Calculated properties

Compound; Case; Functional; Remark; Result
non-crystalline Ga-Zn oxide of metal composition Ga:Zn = 1:2; O atom (neighbours Ga at 1.86 Å (which has 5 O), Zn at 1.95 Å (4 O), Zn at 1.97 Å (4 O), Zn at 2.05 Å (4 O)), non-defective cell, melt-quench realization 6, spectrum broadened by 1 eV, photon energies calibrated using the experimental ZnO peak; r2SCAN with a full core hole; "such values missed their lab check; a learned potential made the glass"; "O K-edge XANES onset energy at σ = 0.25 Mb 533.01 eV; centre of gravity of the oxygen K-edge X-ray absorption spectrum over 528–548 eV 538.72 eV; photon energy of the 1st of 2 absorption maxima at the oxygen K edge 537.1 eV; absorption peak position E_peak at the O K edge (peak 2 of 2) 540.7 eV"
amorphous InGaZnO4 of low density (4.75 g/cm³); "O atom (neighbours Ga at 1.81 Å (which has 3 O), Ga at 1.91 Å (4 O), In at 2.22 Å (5 O); 3.14 Å from the defect) at an O vacancy (charge +2; the missing O was bonded to 1 In and 1 Ga; nearest metals In at 2.4 Å, Ga at 2.5 Å, In at 3.0 Å, Ga at 3.3 Å and Zn at 3.3 Å), 1 eV broadening, energy scale calibrated to ZnO's measured peak"; r2SCAN with a full core hole; "such values missed their lab check; a learned potential made the glass; includes a lasting rearrangement of the glass"; "O K-edge XANES onset energy at σ = 0.25 Mb 531.82 eV; centre of gravity of the oxygen K-edge X-ray absorption spectrum over 528–548 eV 538.49 eV; photon energy of the 1st of 2 absorption maxima at the oxygen K edge 534.2 eV; absorption peak position E_peak at the O K edge (peak 2 of 2) 538.7 eV"
non-crystalline In-Zn oxide of metal composition In:Zn = 2:1; "O atom (neighbours Zn at 1.97 Å (which has 4 O), In at 2.02 Å (5 O), Zn at 2.04 Å (5 O); 3.74 Å from the defect) at an O vacancy (charge 0; the missing O was bonded to 1 In and 3 Zn; nearest metals Zn at 1.9 Å, In at 2.2 Å, Zn at 2.3 Å, Zn at 2.3 Å and In at 3.3 Å), spectrum broadened by 1 eV, photon energies calibrated using the experimental ZnO peak"; LAK with a full core hole on r2SCAN geometries; "such values missed their lab check; a learned potential made the glass; includes a lasting rearrangement of the glass"; "O K-edge XANES onset energy at σ = 0.25 Mb 530.73 eV; centre of gravity of the oxygen K-edge X-ray absorption spectrum over 528–548 eV 538.28 eV; photon energy of the 1st of 3 absorption maxima at the oxygen K edge 532.5 eV; absorption peak position E_peak at the O K edge (peak 2 of 3) 534.7 eV; oxygen K-edge NEXAFS peak position (3rd peak out of 3) 541.3 eV"
amorphous In-Ga-Zn oxide (In:Ga:Zn = 3:2:1); O atom (neighbours Ga at 1.88 Å (which has 6 O), Ga at 1.92 Å (5 O), Zn at 1.94 Å (4 O), Zn at 2.37 Å (5 O)), defect-free, quenched sample 6, 1 eV broadening, energy scale calibrated to ZnO's measured peak; r2SCAN with half a core hole; "such values missed their lab check; a learned potential made the glass"; "O K-edge XANES onset energy at σ = 0.25 Mb 532.58 eV; centre of gravity of the oxygen K-edge X-ray absorption spectrum over 528–548 eV 539.28 eV; photon energy of the 1st of 4 absorption maxima at the oxygen K edge 535.1 eV; absorption peak position E_peak at the O K edge (peak 2 of 4) 537.7 eV; oxygen K-edge NEXAFS peak position (3rd peak out of 4) 541.5 eV; O K-edge XANES peak energy (peak 4 of 4) 543.6 eV"
amorphous In-Ga-Zn oxide (In:Ga:Zn = 2:2:1); "O atom (of a hydroxyl; neighbours Zn at 2.08 Å (which has 4 O), Zn at 2.08 Å (5 O), In at 2.18 Å (5 O); H at 0.988 Å; 0.99 Å from the defect) at interstitial H (charge +1; as a hydroxyl; nearest metals Zn at 2.5 Å, Zn at 2.6 Å, Ga at 2.7 Å, In at 2.7 Å and In at 2.9 Å), 1 eV broadening, energy scale calibrated to ZnO's measured peak"; r2SCAN with half a core hole; "such values missed their lab check; a learned potential made the glass"; "O K-edge XANES onset energy at σ = 0.25 Mb 533.25 eV; centre of gravity of the oxygen K-edge X-ray absorption spectrum over 528–548 eV 540.09 eV; photon energy of the 1st of 3 absorption maxima at the oxygen K edge 536.9 eV; absorption peak position E_peak at the O K edge (peak 2 of 3) 539.4 eV; oxygen K-edge NEXAFS peak position (3rd peak out of 3) 541.5 eV"
amorphous In-Ga oxide (In:Ga = 1:2); "O atom (neighbours Ga at 1.85 Å (which has 4 O), Ga at 1.93 Å (5 O), Ga at 1.93 Å (5 O); 3.09 Å from the defect) at an O vacancy (charge 0; the missing O was bonded to 3 Ga; nearest metals Ga at 1.6 Å, Ga at 1.7 Å, Ga at 2.3 Å, Ga at 2.9 Å and Ga at 3.1 Å), 1 eV broadening, energy scale calibrated to ZnO's measured peak"; LAK with a full core hole on r2SCAN geometries; "such values missed their lab check; a learned potential made the glass"; "O K-edge XANES onset energy at σ = 0.25 Mb 532.26 eV; centre of gravity of the oxygen K-edge X-ray absorption spectrum over 528–548 eV 539.03 eV; photon energy of the 1st of 3 absorption maxima at the oxygen K edge 534.8 eV; absorption peak position E_peak at the O K edge (peak 2 of 3) 541.6 eV; oxygen K-edge NEXAFS peak position (3rd peak out of 3) 545.6 eV"
amorphous phase of In-Ga-Zn-O with 2:1:2 cation stoichiometry; "O atom (neighbours Ga at 1.90 Å (which has 4 O), Zn at 2.02 Å (4 O), In at 2.13 Å (5 O), In at 2.32 Å (5 O); 1.67 Å from the defect) at an O vacancy (charge +2; the missing O was bonded to 2 In, 1 Ga and 1 Zn; nearest metals Ga at 1.6 Å, Zn at 2.1 Å, In at 2.6 Å, In at 2.8 Å and Zn at 3.4 Å), spectrum broadened by 1 eV, photon energies calibrated using the experimental ZnO peak"; r2SCAN with half a core hole; "such values missed their lab check; a learned potential made the glass"; "O K-edge XANES onset energy at σ = 0.25 Mb 531.91 eV; centre of gravity of the oxygen K-edge X-ray absorption spectrum over 528–548 eV 538.86 eV; photon energy of the 1st of 4 absorption maxima at the oxygen K edge 534.1 eV; absorption peak position E_peak at the O K edge (peak 2 of 4) 538.7 eV; oxygen K-edge NEXAFS peak position (3rd peak out of 4) 543.8 eV; O K-edge XANES peak energy (peak 4 of 4) 546.4 eV"
amorphous In-Ga oxide (In:Ga = 3:1); "O atom (of a hydroxyl; neighbours In at 2.19 Å (which has 6 O), In at 2.24 Å (6 O), In at 2.48 Å (6 O); H at 0.979 Å; 0.98 Å from the defect) at interstitial H (charge +1; as a hydroxyl; nearest metals In at 2.5 Å, In at 2.7 Å, In at 2.9 Å, In at 3.0 Å and In at 3.1 Å), 1 eV broadening, energy scale calibrated to ZnO's measured peak"; r2SCAN with a full core hole; "such values missed their lab check; a learned potential made the glass"; "O K-edge XANES onset energy at σ = 0.25 Mb 533.10 eV; centre of gravity of the oxygen K-edge X-ray absorption spectrum over 528–548 eV 539.15 eV; photon energy of the 1st of 3 absorption maxima at the oxygen K edge 536.2 eV; absorption peak position E_peak at the O K edge (peak 2 of 3) 538.5 eV; oxygen K-edge NEXAFS peak position (3rd peak out of 3) 540.3 eV"
amorphous Ga-Zn oxide (Ga:Zn = 1:1); O atom (neighbours Ga at 1.81 Å (which has 4 O), Zn at 1.90 Å (4 O), Zn at 1.98 Å (4 O)), defect-free, quenched sample 5, 1 eV broadening, energy scale calibrated to ZnO's measured peak; r2SCAN with a full core hole; "such values missed their lab check; a learned potential made the glass"; "O K-edge XANES onset energy at σ = 0.25 Mb 532.33 eV; centre of gravity of the oxygen K-edge X-ray absorption spectrum over 528–548 eV 538.52 eV; photon energy of the 1st of 2 absorption maxima at the oxygen K edge 534.9 eV; absorption peak position E_peak at the O K edge (peak 2 of 2) 536.5 eV"
non-crystalline In-Zn oxide of metal composition In:Zn = 1:3; "O atom (neighbours Zn at 1.97 Å (which has 4 O), Zn at 2.00 Å (4 O), Zn at 2.03 Å (4 O), Zn at 2.15 Å (4 O); 2.53 Å from the defect) at an O vacancy (charge +2; the missing O was bonded to 4 Zn; nearest metals Zn at 2.2 Å, Zn at 2.4 Å, Zn at 2.5 Å, Zn at 2.8 Å and Zn at 3.5 Å), spectrum broadened by 1 eV, photon energies calibrated using the experimental ZnO peak"; r2SCAN with half a core hole; "such values missed their lab check; a learned potential made the glass"; "O K-edge XANES onset energy at σ = 0.25 Mb 531.31 eV; centre of gravity of the oxygen K-edge X-ray absorption spectrum over 528–548 eV 538.52 eV; photon energy of the 1st of 2 absorption maxima at the oxygen K edge 535.1 eV; absorption peak position E_peak at the O K edge (peak 2 of 2) 543.6 eV"
non-crystalline Ga-Zn oxide of metal composition Ga:Zn = 1:5; "O atom (of a hydroxyl; neighbours Ga at 1.90 Å (which has 4 O), Zn at 2.08 Å (4 O), Zn at 2.26 Å (5 O); H at 1.012 Å; 1.01 Å from the defect) at interstitial H (charge +1; as a hydroxyl; nearest metals Ga at 2.4 Å, Zn at 2.4 Å, Zn at 2.5 Å, Ga at 2.6 Å and Zn at 2.7 Å), spectrum broadened by 1 eV, photon energies calibrated using the experimental ZnO peak"; r2SCAN with half a core hole; "such values missed their lab check; a learned potential made the glass"; "O K-edge XANES onset energy at σ = 0.25 Mb 534.10 eV; centre of gravity of the oxygen K-edge X-ray absorption spectrum over 528–548 eV 540.29 eV; photon energy of the 1st of 3 absorption maxima at the oxygen K edge 538.2 eV; absorption peak position E_peak at the O K edge (peak 2 of 3) 541.3 eV; oxygen K-edge NEXAFS peak position (3rd peak out of 3) 545.7 eV"
amorphous phase of In-Ga-Zn-O with 2:1:1 cation stoichiometry; O atom (neighbours Ga at 1.83 Å (which has 4 O), In at 2.13 Å (5 O), In at 2.16 Å (6 O)), non-defective cell, melt-quench realization 5, spectrum broadened by 1 eV, photon energies calibrated using the experimental ZnO peak; r2SCAN with a full core hole; "such values missed their lab check; a learned potential made the glass"; "O K-edge XANES onset energy at σ = 0.25 Mb 531.85 eV; centre of gravity of the oxygen K-edge X-ray absorption spectrum over 528–548 eV 538.23 eV; photon energy of the 1st of 4 absorption maxima at the oxygen K edge 533.5 eV; absorption peak position E_peak at the O K edge (peak 2 of 4) 535.1 eV; oxygen K-edge NEXAFS peak position (3rd peak out of 4) 536.7 eV; O K-edge XANES peak energy (peak 4 of 4) 540.0 eV"
amorphous phase of In-Ga-Zn-O with 1:4:1 cation stoichiometry; O atom (neighbours Zn at 1.95 Å (which has 5 O), Ga at 1.98 Å (5 O), Ga at 1.99 Å (5 O), Ga at 2.02 Å (5 O)), non-defective cell, melt-quench realization 6, spectrum broadened by 1 eV, photon energies calibrated using the experimental ZnO peak; LAK with a full core hole on r2SCAN geometries; "such values missed their lab check; a learned potential made the glass"; "O K-edge XANES onset energy at σ = 0.25 Mb 532.82 eV; centre of gravity of the oxygen K-edge X-ray absorption spectrum over 528–548 eV 539.08 eV; photon energy of the 1st of 2 absorption maxima at the oxygen K edge 535.1 eV; absorption peak position E_peak at the O K edge (peak 2 of 2) 538.6 eV"
amorphous phase of In-Ga-Zn-O with 1:1:2 cation stoichiometry; O atom (neighbours Zn at 1.90 Å (which has 4 O), Zn at 2.02 Å (4 O), In at 2.11 Å (6 O), In at 2.20 Å (6 O)), non-defective cell, melt-quench realization 7, spectrum broadened by 1 eV, photon energies calibrated using the experimental ZnO peak; LAK with a full core hole on r2SCAN geometries; "such values missed their lab check; a learned potential made the glass"; "O K-edge XANES onset energy at σ = 0.25 Mb 532.08 eV; centre of gravity of the oxygen K-edge X-ray absorption spectrum over 528–548 eV 538.48 eV; photon energy of the 1st of 2 absorption maxima at the oxygen K edge 533.6 eV; absorption peak position E_peak at the O K edge (peak 2 of 2) 538.2 eV"
amorphous In-Zn oxide (In:Zn = 1:2); O atom (neighbours In at 2.04 Å (which has 5 O), In at 2.10 Å (6 O), In at 2.20 Å (5 O), Zn at 2.40 Å (5 O)), defect-free, quenched sample 4, 1 eV broadening, energy scale calibrated to ZnO's measured peak; r2SCAN with half a core hole; "such values missed their lab check; a learned potential made the glass"; "O K-edge XANES onset energy at σ = 0.25 Mb 530.92 eV; centre of gravity of the oxygen K-edge X-ray absorption spectrum over 528–548 eV 538.62 eV; photon energy of the 1st of 4 absorption maxima at the oxygen K edge 533.3 eV; absorption peak position E_peak at the O K edge (peak 2 of 4) 536.4 eV; oxygen K-edge NEXAFS peak position (3rd peak out of 4) 541.2 eV; O K-edge XANES peak energy (peak 4 of 4) 544.9 eV"
non-crystalline Ga-Zn oxide of metal composition Ga:Zn = 2:1; "O atom (neighbours Ga at 1.82 Å (which has 4 O), Ga at 1.83 Å (4 O), Zn at 2.02 Å (4 O); 2.28 Å from the defect) at an O vacancy (charge +2; the missing O was bonded to 3 Ga; nearest metals Ga at 2.3 Å, Ga at 2.4 Å, Ga at 2.7 Å, Zn at 2.9 Å and Ga at 3.1 Å), spectrum broadened by 1 eV, photon energies calibrated using the experimental ZnO peak"; r2SCAN with a full core hole; "such values missed their lab check; a learned potential made the glass; includes a lasting rearrangement of the glass"; "O K-edge XANES onset energy at σ = 0.25 Mb 532.76 eV; centre of gravity of the oxygen K-edge X-ray absorption spectrum over 528–548 eV 538.82 eV; photon energy of the 1st of 4 absorption maxima at the oxygen K edge 535.5 eV; absorption peak position E_peak at the O K edge (peak 2 of 4) 538.6 eV; oxygen K-edge NEXAFS peak position (3rd peak out of 4) 541.7 eV; O K-edge XANES peak energy (peak 4 of 4) 546.6 eV"
non-crystalline In-Ga oxide of metal composition In:Ga = 1:5; O atom (neighbours Ga at 1.85 Å (which has 4 O), Ga at 1.86 Å (4 O), In at 2.16 Å (5 O)), non-defective cell, melt-quench realization 2, spectrum broadened by 1 eV, photon energies calibrated using the experimental ZnO peak; r2SCAN with a full core hole; "such values missed their lab check; a learned potential made the glass"; "O K-edge XANES onset energy at σ = 0.25 Mb 532.61 eV; centre of gravity of the oxygen K-edge X-ray absorption spectrum over 528–548 eV 538.66 eV; photon energy of the 1st of 4 absorption maxima at the oxygen K edge 534.4 eV; absorption peak position E_peak at the O K edge (peak 2 of 4) 537.9 eV; oxygen K-edge NEXAFS peak position (3rd peak out of 4) 540.9 eV; O K-edge XANES peak energy (peak 4 of 4) 546.7 eV"
amorphous phase of In-Ga-Zn-O with 4:2:3 cation stoichiometry; O atom (neighbours Zn at 2.03 Å (which has 4 O), Zn at 2.09 Å (4 O), In at 2.10 Å (6 O), In at 2.20 Å (6 O)), non-defective cell, melt-quench realization 5, spectrum broadened by 1 eV, photon energies calibrated using the experimental ZnO peak; r2SCAN with half a core hole; "such values missed their lab check; a learned potential made the glass"; "O K-edge XANES onset energy at σ = 0.25 Mb 531.68 eV; centre of gravity of the oxygen K-edge X-ray absorption spectrum over 528–548 eV 538.49 eV; photon energy of the 1st of 2 absorption maxima at the oxygen K edge 533.7 eV; absorption peak position E_peak at the O K edge (peak 2 of 2) 538.1 eV"
amorphous In-Ga oxide (In:Ga = 2:1); O atom (neighbours Ga at 1.84 Å (which has 5 O), In at 2.06 Å (7 O), In at 2.13 Å (6 O)), defect-free, quenched sample 2, 1 eV broadening, energy scale calibrated to ZnO's measured peak; r2SCAN with half a core hole; "such values missed their lab check; a learned potential made the glass"; "O K-edge XANES onset energy at σ = 0.25 Mb 531.74 eV; centre of gravity of the oxygen K-edge X-ray absorption spectrum over 528–548 eV 539.10 eV; photon energy of the 1st of 3 absorption maxima at the oxygen K edge 533.3 eV; absorption peak position E_peak at the O K edge (peak 2 of 3) 535.9 eV; oxygen K-edge NEXAFS peak position (3rd peak out of 3) 541.0 eV"
non-crystalline In-Ga oxide of metal composition In:Ga = 1:1; O atom (neighbours Ga at 1.91 Å (which has 5 O), In at 2.10 Å (5 O), In at 2.12 Å (6 O)), non-defective cell, melt-quench realization 8, spectrum broadened by 1 eV, photon energies calibrated using the experimental ZnO peak; LAK with a full core hole on r2SCAN geometries; "such values missed their lab check; a learned potential made the glass"; "O K-edge XANES onset energy at σ = 0.25 Mb 531.65 eV; centre of gravity of the oxygen K-edge X-ray absorption spectrum over 528–548 eV 538.55 eV; photon energy of the 1st of 3 absorption maxima at the oxygen K edge 534.0 eV; absorption peak position E_peak at the O K edge (peak 2 of 3) 538.3 eV; oxygen K-edge NEXAFS peak position (3rd peak out of 3) 540.0 eV"
non-crystalline In-Zn oxide of metal composition In:Zn = 1:1; O atom (neighbours Zn at 1.92 Å (which has 4 O), In at 2.10 Å (5 O), In at 2.11 Å (6 O)), non-defective cell, melt-quench realization 5, spectrum broadened by 1 eV, photon energies calibrated using the experimental ZnO peak; r2SCAN with half a core hole; "such values missed their lab check; a learned potential made the glass"; "O K-edge XANES onset energy at σ = 0.25 Mb 531.01 eV; centre of gravity of the oxygen K-edge X-ray absorption spectrum over 528–548 eV 538.42 eV; photon energy of the 1st of 3 absorption maxima at the oxygen K edge 532.8 eV; absorption peak position E_peak at the O K edge (peak 2 of 3) 537.5 eV; oxygen K-edge NEXAFS peak position (3rd peak out of 3) 540.4 eV"
amorphous phase of In-Ga-Zn-O with 4:1:1 cation stoichiometry; "O atom (neighbours In at 2.14 Å (which has 5 O), In at 2.20 Å (6 O), In at 2.26 Å (6 O), In at 2.27 Å (5 O); 3.6 Å from the defect) at an O vacancy (charge +2; the missing O was bonded to 3 In; nearest metals In at 2.3 Å, In at 2.4 Å, In at 2.8 Å, In at 3.6 Å and In at 3.6 Å), spectrum broadened by 1 eV, photon energies calibrated using the experimental ZnO peak"; r2SCAN with a full core hole; "such values missed their lab check; a learned potential made the glass; includes a lasting rearrangement of the glass"; "O K-edge XANES onset energy at σ = 0.25 Mb 531.33 eV; centre of gravity of the oxygen K-edge X-ray absorption spectrum over 528–548 eV 537.89 eV; photon energy of the 1st of 2 absorption maxima at the oxygen K edge 532.9 eV; absorption peak position E_peak at the O K edge (peak 2 of 2) 537.7 eV"
a-Ga2O3; "O atom (neighbours Ga at 1.81 Å (which has 4 O), Ga at 1.85 Å (5 O), Ga at 1.96 Å (3 O); 2.5 Å from the defect) at an O vacancy (charge 0; the missing O was bonded to 2 Ga; nearest metals Ga at 1.4 Å, Ga at 1.6 Å, Ga at 2.7 Å, Ga at 3.6 Å and Ga at 3.6 Å), spectrum broadened by 1 eV, photon energies calibrated using the experimental ZnO peak"; r2SCAN with half a core hole; "such values missed their lab check; a learned potential made the glass"; "O K-edge XANES onset energy at σ = 0.25 Mb 533.12 eV; centre of gravity of the oxygen K-edge X-ray absorption spectrum over 528–548 eV 539.60 eV; photon energy of the 1st of 3 absorption maxima at the oxygen K edge 536.3 eV; absorption peak position E_peak at the O K edge (peak 2 of 3) 538.6 eV; oxygen K-edge NEXAFS peak position (3rd peak out of 3) 544.1 eV"
amorphous phase of In-Ga-Zn-O with 2:3:1 cation stoichiometry; "O atom (neighbours Ga at 1.90 Å (which has 4 O), Zn at 2.03 Å (4 O), In at 2.08 Å (4 O), In at 2.41 Å (5 O); 2.58 Å from the defect) at an O vacancy (charge +2; the missing O was bonded to 4 In; nearest metals In at 2.0 Å, In at 2.3 Å, In at 2.3 Å, In at 2.4 Å and Ga at 3.8 Å), spectrum broadened by 1 eV, photon energies calibrated using the experimental ZnO peak"; r2SCAN with a full core hole; "such values missed their lab check; a learned potential made the glass; includes a lasting rearrangement of the glass"; "O K-edge XANES onset energy at σ = 0.25 Mb 532.16 eV; centre of gravity of the oxygen K-edge X-ray absorption spectrum over 528–548 eV 538.22 eV; photon energy of the 1st of 2 absorption maxima at the oxygen K edge 534.0 eV; absorption peak position E_peak at the O K edge (peak 2 of 2) 537.1 eV"